Computed values

AlSc2N3 (I4/mmm), (001) surface, 6.5 Å film
functional: r2SCAN+rVV10
E_vac − E_VBM: 3.11 eV

GeNiPt3Si3 (Pm, monoclinic)
functional: WC
DOS near EF (about ±0.4 eV): 0.300 states/eV per atom

HfO5W (Pmma, orthorhombic)
functional: DFT (PBEsol)
lattice parameter a: 7.361 Å
length of lattice vector b: 3.826 Å
cell length c: 6.226 Å
density: 8.379 g/cm³
average nearest-neighbor distance ⟨dNN⟩: 1.915 Å
mean interatomic distance between hafnium and its 7 nearest neighbouring atoms: 2.195 Å

Al2Ga2GeO8 (C2/m, monoclinic)
functional: DFT (PBEsol)
Hill shear modulus: 90.59 GPa
E_VRH: 230.5 GPa
hole effective mass (harmonic mean over directions): 2.951 mₑ

Ba2F2GaO4Sc (I4/mmm, tetragonal)
functional: DFT-LDA
average volume per atom: 13.0 Å3/atom

Li3Mg2 (C2/m, monoclinic)
functional: MACE-MPA-0 (machine-learned potential)
remark: without LO-TO splitting
highest Γ-point phonon frequency: 319 1/cm

rock-salt CGe, boron substitutional on carbon (B(C)), 1 of 16 replaced
functional: SevenNet-l3i5 (machine-learned potential)
ΔE_sub: -0.73 eV

ordered BeBr1.5Cl0.5 (Cm, monoclinic)
functional: rev-vdW-DF2
hole effective mass (harmonic mean over directions): 2.968 mₑ
Hill shear modulus: 7.37 GPa
E_VRH: 18.40 GPa
highest phonon frequency at q = 0 for the cell used in the calculation: 613.3 1/cm
enthalpy of mixing ΔH_mix from the Ibam end members BeBr2 and BeCl2: 2.809 meV/atom
Poisson's ratio (Hill): 0.249